First-principles data

Formula & Space group & Case & Functional & Result \\
\hline
FeRh5Ga4 (110) surface & P4/mmm & 8.4 Å film & BEEF-vdW & DOS within ~0.2 eV of E_F 0.505 states/eV per atom; spin polarization around the Fermi energy -10.85 %; maximum local spin moment 3.204 μ_B \\
Ti4C2SSe (11-20) surface & P-6m2 & 6.4 Å film & r²SCAN+D3(BJ)-ATM & DOS within ~0.2 eV of E_F 0.545 states/eV per atom \\